Computed values

Task: estimate the HSE06@PBE result for the (110) facet of tetragonal NbNO (I4_1md, tetragonal) (4.2 Å thick layer).
Answer: electron affinity 3.82 eV

Task: estimate the revPBE result for the (001) surface of GeSi3 (P2/m) (20.1 Å film, hydrogen-capped).
Answer: electron affinity 3.70 eV

Task: estimate the PBE+D3(BJ) result for a free-standing 2D crystal of monoclinic WMoS4 (Cm, monoclinic) (2 ML) (remark: doubtful).
Answer: electron affinity 4.18 eV

Task: estimate the HSE06@PBE result for the (10-10) facet of 2H-SiGe (6.8 Å thick hydrogen-passivated film).
Answer: electron affinity 3.22 eV

Q: What does LDA give for the (100) facet of tetragonal Hg2ZnSeTe2 (I-4m2, tetragonal) (4.5 Å thick layer)?
A: The electron affinity is 4.05 eV.

Task: estimate the PBE result for the (100) facet of tetragonal GaPSe4 (I-4, tetragonal) (9.0 Å thick layer).
Answer: electron affinity 4.58 eV

Q: What does revPBE give for the (11-20) facet of rhombohedral MgPbSSe (R3m, rhombohedral) (8.1 Å thick layer)?
A: The electron affinity is 3.08 eV.

Task: estimate the HSE06@PBE result for the (110) surface of BPC2 (P2221) (14.3 Å film).
Answer: electron affinity 4.38 eV

Q: What does PBEsol+D3(BJ) give for a free-standing 2D crystal of monoclinic CdZnCl4 (C2/m, monoclinic) (1L)?
A: The electron affinity is 3.27 eV.

Q: What does HSE06@PBE give for the (110) facet of stishovite (SiO2) (P4_2/mnm, tetragonal) (14.8 Å thick layer)?
A: The electron affinity is 3.26 eV.
Experimentally, SiO2 (amorphous) has an electron affinity of 0.9 eV (298 K).

Q: What does PBEsol give for the (100) facet of tetragonal NaCuSe (P4/nmm, tetragonal) (6.0 Å thick layer)?
A: The electron affinity is 3.15 eV.

Task: estimate the PBEsol result for a (110)-oriented slab of MgO (roughly 10 angstroms thick).
Answer: electron affinity 2.56 eV

Q: What does HSE06@PBE give for a (100)-oriented slab of MgSiO3 (≈10-Å-thick layer, indices in the ordered crystal's lattice basis)?
A: The electron affinity is 2.88 eV.

Q: What does WC give for the (110) facet of chalcopyrite MgSiAs2 (10.5 Å thick layer)?
A: The electron affinity is 4.17 eV.

Task: estimate the LDA result for a free-standing 2D crystal of Sn2SSe3 (remark: doubtful).
Answer: electron affinity 5.65 eV

Task: estimate the LDA result for the (11-20) facet of trigonal CdZnO2 (P3m1, trigonal) (5.1 Å thick layer).
Answer: electron affinity 5.09 eV